First-principles data

Within r2SCAN ΔSCF, the nearest metal to an H on metal at an O vacancy holding one H (charge -1; with two electrons trapped on metals) in In-Ga-O in the amorphous phase (In:Ga at. ratio 1:1) (remark: not checked against measurements; a learned potential made the glass; most sites may ionize in a larger cell; some sites aren't minima in HSE06; most sites are probably less stable than at charge +1) is found to have a 1-standard-deviation spread of the In 3d XPS chemical shift over the 12 sites at which that atom is indium of 0.24 eV.